First-principles data

Q: What does mBEEF give for a tungsten dopant on a chromium site (WCr) in CrTi$_2$MoN$_4$ (chromium titanium molybdenum nitride) (space group P3m1, trigonal) (1 out of 4)?
A: The DOS within ~0.4 eV of E$_F$ is 0.547 states/eV per atom.

Q: What does vdW-DF2 give for a neutral aluminum vacancy (VAl) (4-fold site) in Ba$_2$Au$_2$Al$_6$Si$_3$ (barium gold aluminum silicide) (space group I4mm, tetragonal) (cell size N$_{atoms}$ = 26)?
A: The DOS within ~0.4 eV of E$_F$ is 0.284 states/eV per atom.

Q: What does DFT-r2SCAN give for MgV$_2$O$_4$ (magnesium vanadium oxide) (space group I4$_1$/amd, tetragonal) (remark: doubtful: the run may have ended in a false, metastable or unconverged electronic or spin state)?
A: The DOS within ~0.4 eV of E$_F$ is 0.452 states/eV per atom.

Q: What does DFT-r2SCAN give for a palladium dopant on a gold site (PdAu) (site 4 of 4) in Ca$_3$Au$_8$Si$_3$ (calcium gold silicide) (space group P-1, triclinic) (1 out of 16)?
A: The DOS within ~0.4 eV of E$_F$ is 0.349 states/eV per atom.

Q: What does WC give for a niobium dopant on a cobalt site (NbCo) in intermetallic CoPt$_3$ (space group Pm-3m, cubic) (Nb doping level: 25%)?
A: The DOS within ~0.4 eV of E$_F$ is 1.285 states/eV per atom, the spin polarization around the Fermi energy is -45.37 %, the cell spin magnetic moment is 8.527 μB and the largest on-site spin moment is 2.016 μB.

Task: estimate the DFT-r2SCAN result for ordered Ba$_{0.5}$Sr$_{0.5}$AuAs$_{0.5}$P$_{0.5}$ (space group C222$_1$, orthorhombic).
Answer: DOS within ~0.4 eV of E$_F$ 0.192 states/eV per atom and ΔE$_{mix}$ vs. I-4m2 BaSrAu$_2$P$_2$ and I-4m2 BaSrAu$_2$As$_2$ 2.109 meV per atom

Task: estimate the AM05 result for intermetallic UNi$_4$Al (space group F-43m, cubic).
Answer: DOS within ~0.4 eV of E$_F$ 1.710 states/eV per atom

Task: estimate the HSEsol result for Cu substituting for Ag in ScPd9Ag2 (space group P4/mmm) (1 in 8).
Answer: DOS within ~0.4 eV of E$_F$ 0.610 states/eV per atom

Q: What does DFT-HSE06 give for a neutral platinum antisite on the copper site (PtCu) (site 2 of 3) in intermetallic Pt$_6$AuCu$_5$ (space group Immm, orthorhombic) (cell size N$_{atoms}$ = 36)?
A: The DOS within ~0.4 eV of E$_F$ is 0.537 states/eV per atom.

Task: estimate the DFT-r2SCAN result for an aluminum dopant on a tin site (AlSn) in intermetallic In$_6$Sn (space group R-3, rhombohedral) (1 out of 5) (remark: doubtful).
Answer: DOS within ~0.4 eV of E$_F$ 0.499 states/eV per atom

Task: estimate the HISS result for the neutral carbon interstitial (C$_{\mathrm{i}}$) in intermetallic Ca$_3$MgPd$_8$ (space group Cm, monoclinic) (cell size N$_{atoms}$ = 36).
Answer: DOS within ~0.4 eV of E$_F$ 0.309 states/eV per atom

Q: What does DFT-r2SCAN give for ScFe$_6$Ge$_4$ (scandium iron germanide) (space group R-3m, rhombohedral) (remark: not the ground state)?
A: The DOS within ~0.4 eV of E$_F$ is 0.486 states/eV per atom, the spin polarization around the Fermi energy is -20.89 % and the largest on-site spin moment is 2.773 μB.

Task: estimate the DFT (LDA) result for Ni$_2$AgTe$_3$ (nickel silver telluride) (space group P-3m1, trigonal).
Answer: DOS within ~0.4 eV of E$_F$ 0.408 states/eV per atom

Q: What does rMS-RPBEl give for intermetallic CoAl$_3$ (space group P4$_2$/mnm, tetragonal)?
A: The DOS within ~0.4 eV of E$_F$ is 0.299 states/eV per atom.

Q: What does WC give for a neutral lanthanum antisite on the potassium site (LaK) in KLaFe$_2$O$_6$ (potassium lanthanum iron oxide) (space group P4/mmm, tetragonal) (cell size N$_{atoms}$ = 40)?
A: The DOS within ~0.4 eV of E$_F$ is 0.316 states/eV per atom, the spin polarization around the Fermi energy is -41.39 % and the largest on-site spin moment is 2.842 μB.

Task: estimate the r²SCAN+SOC result for B1 Co6 Sn2 (space group Fm-3m, cubic) (remark: doubtful: the run may have ended in a false, metastable or unconverged electronic or spin state).
Answer: DOS within ~0.4 eV of E$_F$ 0.967 states/eV per atom, largest on-site spin moment 1.225 μB and largest magnitude of the atomic orbital moment μ$_L$ 0.096 μB

Task: estimate the DFT-PBEsol result for a lead dopant on a germanium site (PbGe) in SrMgIrGe$_2$ (strontium magnesium iridium germanide) (space group I-4m2, tetragonal) (1 out of 10).
Answer: DOS within ~0.4 eV of E$_F$ 0.564 states/eV per atom

Q: What does r²SCAN+SOC give for intermetallic Sc$_3$Pt$_2$Ag$_3$ (space group P31m, trigonal)?
A: The DOS within ~0.4 eV of E$_F$ is 0.558 states/eV per atom.

Q: What does DFT-PBEsol give for a neutral Pd vacancy (next to 2 Mn and 10 Pd) in MnPd8 (space group I4/mmm) (27-atom cell)?
A: The DOS within ~0.4 eV of E$_F$ is 1.263 states/eV per atom, the spin polarization around the Fermi energy is 16.13 %, the cell spin magnetic moment is 14.39 μB and the largest on-site spin moment is 3.907 μB.

Task: estimate the r²SCAN+SOC result for La3Pt3Ge (space group P-1).
Answer: DOS within ~0.4 eV of E$_F$ 0.695 states/eV per atom

Q: What does r²SCAN+rVV10 give for the neutral nitrogen interstitial (N$_{\mathrm{i}}$) in intermetallic CaPdIn$_5$ (space group P4/mmm, tetragonal) (cell size N$_{atoms}$ = 28)?
A: The DOS within ~0.4 eV of E$_F$ is 0.343 states/eV per atom.

Q: What does DFT-r2SCAN give for a neutral aluminum vacancy (VAl) (site 5 of 5) in intermetallic Pt$_2$Cu$_4$Al$_9$ (space group R3, rhombohedral) (cell size N$_{atoms}$ = 30)?
A: The DOS within ~0.4 eV of E$_F$ is 0.189 states/eV per atom.

Task: estimate the LDA (VWN) result for WPt3CuAg (space group I4/mmm).
Answer: DOS within ~0.4 eV of E$_F$ 0.650 states/eV per atom

Task: estimate the HSEsol result for a neutral gallium vacancy (VGa) (site 1 of 3) in intermetallic Mg$_2$PdGa$_8$ (space group P4/mmm, tetragonal) (cell size N$_{atoms}$ = 33) (remark: doubtful: a reported test of magnetic order or of stability may not show what is said of it).
Answer: DOS within ~0.4 eV of E$_F$ 0.261 states/eV per atom

Task: estimate the r²SCAN+SOC result for Zn substituting for Ga in AuCu2GaTe4 (space group I-42m) (1 in 4).
Answer: DOS within ~0.4 eV of E$_F$ 0.538 states/eV per atom

Q: What does DFT-PBEsol give for TaZn3 (space group P4/mmm)?
A: The DOS within ~0.4 eV of E$_F$ is 0.264 states/eV per atom.

Task: estimate the DFT-PBEsol result for Sn substituting for Ga (site 4 of 6) in Ga3AlN3As (space group Pm) (1 in 12).
Answer: DOS within ~0.4 eV of E$_F$ 0.055 states/eV per atom

Q: What does HISS give for intermetallic TaTiCo$_4$Al$_{10}$ (space group C2/m, monoclinic)?
A: The DOS within ~0.4 eV of E$_F$ is 0.311 states/eV per atom.

Task: estimate the DFT-HSE06 result for a gallium dopant on a boron site (GaB) in B2 Mo5 P1 (space group Fmmm, orthorhombic) (1 out of 8).
Answer: DOS within ~0.4 eV of E$_F$ 0.515 states/eV per atom

Task: estimate the DFT-r2SCAN result for a platinum dopant on a manganese site (PtMn) (11-fold site) in Mn$_2$Ge (manganese germanide) (space group P6$_3$/mmc, hexagonal) (1 out of 24).
Answer: DOS within ~0.4 eV of E$_F$ 0.538 states/eV per atom, spin polarization around the Fermi energy -27.88 %, cell spin magnetic moment 76.36 μB and largest on-site spin moment 3.659 μB

Task: estimate the DFT-PBEsol result for an aluminum dopant on a zinc site (AlZn) in Mn$_4$ZnN$_3$ (manganese zinc nitride) (space group P6$_3$/mmc, hexagonal) (Al doping level: 16.7%).
Answer: DOS within ~0.4 eV of E$_F$ 0.631 states/eV per atom, spin polarization around the Fermi energy -21.60 %, cell spin magnetic moment 49.55 μB and largest on-site spin moment 2.273 μB

Task: estimate the DFT-r2SCAN result for W substituting for Zr (next to 6 N) in HfZr3CN3 (space group P4mm) (1 in 12).
Answer: DOS within ~0.4 eV of E$_F$ 0.288 states/eV per atom